HSE06 on r2SCAN+rVV10 geometries predicts that a slab model of the tetragonal Hf<sub>0.5</sub>Zr<sub>0.5</sub>O<sub>2</sub> (101) surface (P42/nmc, free-standing, 3 cation layers) (indexed on a 3.6 × 3.6 × 5.2 Å cell, Hf and Zr in alternate planes, with 4 × (O replaced by 2 F) on each face per 45 Å² cell) (remark: not checked against measurements; it may have no barrier to the lower form; only metastable; the k-mesh can miss a band edge) has an ionization potential (IP) at the face with the higher vacuum level of 11.36 eV, an IP (surface with the lower vacuum level) of 11.29 eV, a higher-vacuum-level-side electron affinity of 5.18 eV, an electron affinity of the surface with the lower vacuum level of 5.12 eV and a calculated band gap E<sub>g</sub> (counting any surface states) of 6.17 eV.